| Formula | Symmetry | System | Theory | Remark | Result |
|---|---|---|---|---|---|
| Ta12Al3C8 | P63/mcm, hexagonal | neutral Al monovacancy, μ_Al at the Al-rich limit | r2SCAN meta-GGA | - | formation energy 2.69 eV |
| TmNiB4 | Pbam, orthorhombic | (211) face | r2SCAN meta-GGA | on (211) | barrier to splitting gaseous H2S in r2SCAN 0.00 eV |
| Zn8RuTa7O28 | P1, triclinic | - | HSE06 hybrid DFT | - | computed band gap 2.60 eV |
| alpha-PbGe4O9 | - | neutral O monovacancy | r2SCAN meta-GGA | - | change of the net moment by a vacancy 0.00 μB |